{"compound": "Ga4Se3S", "space_group": "Pmc21", "method": "HSE06+D3", "lattice constant a [Å]": 3.715, "lattice constant b [Å]": 6.434, "lattice constant c [Å]": 16.29, "density [g/cm³]": 4.672, "mean distance to the nearest neighbour [Å]": 2.410, "mean spacing of the layers [Å]": 8.145}
{"compound": "Ba3CaRu2O9", "space_group": "No. 194", "method": "WC", "remark": "not the ground state; doubtful: it includes the strain energy of another functional's geometry", "formation energy [eV per atom]": -2.30}